We ran MACE-MPA-0 (machine-learned potential) on SrFe2HfO6 [No. 123] and found that its frequency of the lowest Γ-point optical mode (negative values denote imaginary frequencies) is -210.2 1/cm.
We ran PBEsol on Pd [R-3m] and found that its frequency of the lowest Γ-point optical mode (negative values denote imaginary frequencies) is 65.58 1/cm.
When In2AlAs3 [No. 44] (in the unit cell of In2AlP3) is calculated with PBEsol, the frequency of the lowest Γ-point optical mode (negative values denote imaginary frequencies) is 40.40 1/cm.
When Cu2TiWO6 [No. 146] is calculated with PET-OMAD-S (machine-learned potential) (remark: doubtful), the frequency of the lowest Γ-point optical mode (negative values denote imaginary frequencies) is 49.46 1/cm.
When a two-dimensional (2D) nanosheet of InTe (in the unit cell of InSe) is calculated with optB88-vdW, the frequency of the lowest Γ-point optical mode (negative values denote imaginary frequencies) is 31.52 1/cm.
Measurements on unstrained HfO2 (phase not stated) find an electronic permittivity of 4 (refractive index squared) and a refractive index of 2.08 (at 600 nm, 298 K). When HfO2 [Pca21] (-2% uniaxial strain along [100]) is calculated with PBEsol, the frequency of the lowest Γ-point optical mode (negative values denote imaginary frequencies) is 123.7 1/cm, the ε∞ (isotropic average) is 5.079 and the isotropically averaged refractive index n(λ → ∞) is 2.254.
When YLuO3 [No. 167] is calculated with r2SCAN, the frequency of the lowest Γ-point optical mode (negative values denote imaginary frequencies) is -196.3 1/cm.
We ran rev-vdW-DF2 on Ge3Br2I4 [No. 164] and found that its frequency of the lowest Γ-point optical mode (negative values denote imaginary frequencies) is 15.08 1/cm.